We ran r2SCAN+rVV10 on the reaction O-Zr(NMe2)3* + N2H4 → O-Zr(NMe2)2(NHNH2)* + HNMe2 (co-reactant's ligand exchange; following O-H* + Zr(NMe2)4 → O-Zr(NMe2)3* + HNMe2; the grafted Zr is bonded to one O and one OH of the surface) on α-cristobalite SiO$_{2}$(101) slab with 4.9 single Si–OH groups per square nanometer of surface (1.63 nm² surface cell) (remark: the starting surface has a lower form; charges from the smooth valence density) and found that its transition-state Bader charge of the reacting zirconium atom is 2.49 e and its transition-state Bader charge of the reacting hydrogen atom is 0.47 e.
When the ligand transfer F* + B(CH3)3 → CH3* + BF(CH3)2, which hands CH3 to a top Zr atom (originally bonded to 5 F and 3 O) on fluorinated monoclinic ZrO$_{2}$($\bar{1}$11) surface at a F coverage of 18.0 nm⁻² (surface unit cell of 1.33 nm²) is calculated with r2SCAN+rVV10 (remark: the starting site has a lower form; the surface is metastable, as it has a lower form), the transition-state Bader charge of the reacting Zr atom is 2.68 e, the transition-state Bader charge of the reacting F atom is -0.82 e, the transition-state Bader charge of the reacting B atom is 2.12 e and the transition-state Bader charge of the reacting C atom is -0.47 e.